Compound & Space group & System & Functional & Remark & Result \\
\hline
Hf5Pd3 & P4/mmm & - & GGA-PBEsol & - & B$_0$ 147 GPa \\
orthorhombic Cd$_2$Al & Cmmm & on the lattice of Zn2Al & r²SCAN & without LO-TO splitting & highest-frequency Γ mode without LO–TO splitting 334 cm⁻¹ \\
orthorhombic Ca$_3$GeF$_2$ & Cmcm & on the lattice of Ca3SnF2 & GGA-PBEsol & doubtful & static k value 35.5 \\
Nd2PtCu & Amm2 & - & GGA-PBEsol & - & E$_{form}$ -0.51 eV/atom \\
monoclinic In$_2$Ga$_4$AsP$_3$BiSb & C2 & - & r²SCAN+rVV10 & - & E$_{form}$ -0.24 eV/atom \\
hexagonal ZrPdGa & P$\bar{6}$m2 & - & SG4 & - & mean magnitude of the group velocity on the Fermi surface 4.677 10⁵ m/s \\
YTa2Ru3 & P4/mmm & - & r²SCAN & - & ρ(300 K) 56.6 μΩ·cm \\
tetragonal Sc$_2$AuAl & P4/mmm & - & GGA-PBEsol & - & average volume per atom 19.1 Å^3/atom \\